Simulation summary

Q: What does r2SCAN give for Ca3Si4 in P63/m, #176?
A: The stiffness coefficient c11 is 125 GPa, the stiffness coefficient c12 is 35.6 GPa, the stiffness coefficient c13 is 24.8 GPa, the stiffness coefficient c33 is 127 GPa and the stiffness coefficient c44 is 39.8 GPa.

Task: estimate the r²SCAN+rVV10 result for TlGaGeTe3 in Cmcm, #63.
Answer: NN Ga–Te separation 2.59 Å, NN Ge–Te separation 2.97 Å and NN Tl–Te separation 3.48 Å

Task: estimate the r2SCAN result for CsK2Yb(PO4)2 in P-3m1, #164.
Answer: mean Bader atomic volume of cesium 32.4 Å3, mean Bader atomic volume of potassium 18.8 Å3, mean Bader atomic volume of ytterbium 12.1 Å3, mean Bader atomic volume of phosphorus 2.8 Å3 and mean Bader atomic volume of oxygen 16.3 Å3

Q: What does r2SCAN give for SrAcPd2 in Amm2?
A: The Fermi-level DOS including spin-orbit effects is 0.52 per eV per atom.

Task: estimate the r²SCAN+SOC result for BiCd3GaO6 in R3m, #160.
Answer: hole-band spin splitting 0.00 meV, magnitude of the conduction-band spin splitting 0.00 meV and spin-splitting parameter α of the conduction band 0.07 eV Å

Task: estimate the r²SCAN shifted to the HSE06 gap result for Li4Tm3ScSe8 in R-3m, #166.
Answer: ordinary-ray index of refraction at a wavelength of 589 nm 2.74 and c-axis refractive index at 589 nm 2.56

Q: What does r²SCAN+rVV10 give for Cs3Ta2AsS11 in P21/c, #14?
A: The n-type DOS effective mass is 5.1 m_e, the effective density of states in the conduction band at 300 K is 2.9e+20 cm⁻³, the energy of the next conduction band above the lowest one is 0.00 eV, the hole effective mass mh* is 6.9 m_e, the hole density-of-states effective mass is 5.9 m_e and the effective valence band density of states (300 K) is 3.6e+20 cm⁻³.

Q: What does r²SCAN+rVV10 give for Bi3As in R3m, #160?
A: The CIELAB lightness L* is 89, the redness (a*) is -2, the color parameter b* is -2 and the C*ab is 3.

Task: estimate the r2SCAN result for AgInSiS4 in I-4, #82.
Answer: Ag 4d electron count per atom (filled states) 9.8, silver 4d band centre (filled states only, valence band top at zero) -2.53 eV, In 5s electron count per atom (filled states) 1.0, indium 5s band centre (filled states only, valence band top at zero) -6.41 eV, In 5p electron count per atom (filled states) 1.5 and Si 3p electron count per atom (filled states) 2.2

Task: estimate the r²SCAN+rVV10 result for C12H11HgI2N9O in P-1, #2.
Answer: computed minimum direct energy gap 2.90 eV and computed band gap in the presence of spin-orbit coupling 2.68 eV

Task: estimate the r2SCAN result for La3Mg3Pd2Au in P-62m, #189.
Answer: atomic volume 24 Å3/atom

Task: estimate the r²SCAN+rVV10 result for KGeVTe3 in P21/m, #11.
Answer: magnetisation μ0M 0.13 T